DFT results

With DFT (PBE), we obtain for ordered LiI0.25Cl0.75 (Pm-3m) a heat of formation of -1.64 eV/atom.
Calculations on ZnCdSn2As2P2 (P1) with WC (remark: doubtful: it includes the strain energy of another functional's geometry) yield a heat of formation of -0.13 eV/atom.
With PET-MAD-S 1.6 (machine-learned potential), we obtain for YSc4N5 (I4/m) a heat of formation of -2.14 eV/atom.
Calculations on IrNiGaBi (Pmn21) with r²SCAN+rVV10 (remark: doubtful: it includes the strain energy of another functional's geometry) yield a heat of formation of -0.10 eV/atom.